{"formula": "potassium azide", "sg": "R-3m", "xc": "r2SCAN+rVV10", "mass density [g/cm³]": 1.71, "decomposition energy (negative if stable) [meV per atom]": 43, "cohesive energy Ec [eV/atom]": 4.03, "experiment": "KN3 (body-centred tetragonal, I4/mcm): density = 2.04 g/cm³"}
{"formula": "BaGaH5", "sg": "F-43m", "case": "start: r²SCAN", "xc": "GW (G0W0@r2SCAN)", "calculated band gap Eg [eV]": 4.31}
{"formula": "B3 magnesium sulfide", "xc": "r2SCAN+rVV10", "electron density-of-states effective mass [mₑ]": 0.28, "lightest principal electron mass [mₑ]": 0.29, "maximum directional electron effective mass [mₑ]": 0.29, "interband spacing to the next-higher band at the electron band edge [eV]": 4.46, "density of states effective mass of holes mdh [mₑ]": 6.18, "smallest principal effective mass of holes [mₑ]": 1.56}
{"formula": "AlCuMg", "sg": "Imma", "case": "wavelength: 250, thickness: 10", "xc": "GGA-PBEsol", "chroma C*": 1, "total solar absorptance of a smooth, flat surface [%]": 25, "T_vis (10 nm film) [%]": 14, "width of the photon-energy interval showing hyperbolic behaviour [eV]": 0.00}
{"formula": "Ga2Ni2Pd", "sg": "P3m1", "xc": "GGA-PBE", "magnetic moment per atom [μB per atom]": 0.00}
{"formula": "ILaLi2Se2", "sg": "P-3m1", "xc": "a learned potential, at 300 K with vibrations, on a structure that the potential relaxed and DFT didn't", "volume at 300 K from a machine-learned potential including vibrational effects [Å3/atom]": 26.31}
{"formula": "L12 Pd3Y", "xc": "phonons alone in r2SCAN, at 300 K", "electron MFP at 300 K from r²SCAN [nm]": 26.4}
{"formula": "Br6In2Zr", "sg": "I4/m", "xc": "r2SCAN+rVV10", "calculated Kane energy at the minimum direct band gap [eV]": 0.17}
{"formula": "CsRbK2(O2)2", "sg": "P-3m1", "xc": "r²SCAN", "mass density [g/cm³]": 3.63, "decomposition energy (negative if stable) [meV per atom]": 37, "cohesive energy Ec [eV/atom]": 2.92}
{"formula": "AlIrSi", "sg": "F-43m", "xc": "a learned potential, on a structure that the potential relaxed and DFT didn't", "volume after relaxation with a machine-learning interatomic potential instead of DFT [Å3/atom]": 15.72, "MLIP formation energy (MLIP-relaxed structure, no DFT relaxation) [eV/atom]": -0.594, "machine-learned force field energy above the hull of competing phases (MLFF-optimised geometry, not optimised by DFT) [meV per atom]": 96}
{"formula": "LiSeTl", "sg": "Pnma", "xc": "HSE06+D3", "calculated band gap Eg [eV]": 1.47}
{"formula": "LiPt3", "sg": "P-6m2", "xc": "r²SCAN", "remark": "the magnetic order is undecided", "magnetic moment per atom [μB per atom]": 0.00}